DFT results

We ran r2SCAN meta-GGA on Ti2Co3Ni3 in P63/mmc and found that its volume per atom is 11.5 A^3/atom.
We ran r2SCAN+U on Sr2CoTiO6 in Fm-3m and found that its volume per atom is 11.2 A^3/atom.